Calculated properties

magnesia (P42/mnm, No. 136), neutral vacant oxygen site (Va_{O}), Mg-rich case, periodic cell with 32 atoms by revPBE => defect formation energy 0.8 eV
KSbO2 (C2/c), (001) surface, 6.9 Å film by HSE06 => theoretical min. direct gap 2.961 eV